Simulation summary

Crystal	Symmetry	Theory	Calculated band gap [eV]
C12H8Br2O4S2	C2/c	HSE06	2.74
Pa3NaRb4Se8	R-3m	HSE06	0.17
AgBa4F10	R-3m	HSE06	1.64
GaInMg3O6	R3m	HSE06	3.79